We ran PBE0-D3(BJ) on r²SCAN+rVV10 geometries on the reaction Ge-Ge + NH3 → Ge-NH2 + H-Ge of one molecule with one Ge-Ge bond in GeSe glass (one typical site, d(Ge–Ge) = 2.64 Å, attacked Ge bound to 2 Se + 1 Ge, leaving Ge to 2 Se + 2 Ge, ∠(attacked–leaving–neighbor) = 109°, 111°, 131°) (remark: the same calculation in r2SCAN+rVV10 missed its lab check on reaction energies; a learned potential made the glass; other bonds change too; includes a lasting rearrangement of the glass) and found that its reaction energy (from the free gas and the empty glass, negative if favourable) is 1.98 eV. We ran HSE06-D3(BJ)//r²SCAN+rVV10 on the etch step (*Ge)(*GeH)2GeH + Br(g) → (*Ge)(*GeH)2Ge• + HBr(g) (Br• taking H) on Ge(110) with a monolayer of H (one on each outermost Ge atom) (supercell cross-section 1.36 nm²) (remark: not checked against measurements; other bonds change too; without the halogen atom's spin-orbit coupling) and found that its reaction energy (from the separated reactants to the separated products) is -0.80 eV and its reaction energy (from the separated reactants to the adsorbed products, before desorption) is -1.14 eV. When CF<sub>2</sub>C(OH)CHC(CF<sub>3</sub>)OH* dissociating to CF<sub>3</sub>C(O)CHC(CF<sub>2</sub>)OH* + H* on Al/Cu-terminated η2-CuAl(001) (b < c < a) is calculated with optB88-vdW//rev-vdW-DF2 (remark: not checked against measurements), the reaction energy (each species adsorbed separately) is -0.78 eV. We ran rev-vdW-DF2 on the reaction Mo(CH3NCH2)(N(CH3)2)* → Mo(N(CH3)2)* + CH3NCH2* on Mo/Si-terminated tetragonal MoSi2(110) (remark: this method puts whole depositions too far uphill) and found that its reaction energy (each species adsorbed separately) is 0.62 eV. When the reaction Al(C2H5)2(EtCp)* → Al(C2H5)2* + (EtCp)* on Al/Ru-terminated RuAl(110) is calculated with r²SCAN+rVV10//rev-vdW-DF2 (remark: this method puts whole depositions too far uphill; an adsorbate's ring lies on the surface, and has nearly left its metal; the slab's lower magnetic state isn't used), the reaction energy (each species adsorbed separately) is -0.37 eV. We ran r²SCAN+rVV10 on the reaction Te-O + HF → Te-F + H-O of one molecule with one Te-O bond in TeO<sub>2</sub> glass (attack on Te bonded to 3 O, cleaving one typical 1.91 Å bond to O that bridges 2 Te at 131°) (remark: this method missed its lab check on reaction energies; a learned potential made the glass; the molecule splits at another bond first; the attacked bond doesn't fully break) and found that its reaction energy (from the free gas and the empty glass, negative if favourable) is -0.25 eV. We ran r²SCAN+rVV10//rev-vdW-DF2 on BH<sub>3</sub>* → BH<sub>2</sub>* + H* on Ir(111) with 1.9 hfac ligands per nm² preadsorbed (1.61 nm² cell, hfac: hexafluoroacetylacetonate) (remark: not checked against measurements) and found that its reaction energy (each species adsorbed separately) is 0.04 eV. When the etch step (*Si)2CCl2 + Cl(g) → (*Si)CCl3 + *Si• (Cl• breaking the C-Si back bond, from the C side; once the site has reacted with 1 Cl2; C in place of the reacting Si atom) on Si(100)-(2×1):Cl with one Cl on each dimer atom (1.18 nm^2 surface supercell) is calculated with HSE06-D3(BJ)//r²SCAN+rVV10 (remark: not checked against measurements; includes the strain of a crowded layer; other bonds change too; without the halogen atom's spin-orbit coupling), the reaction energy (from the separated reactants to the product) is -2.64 eV.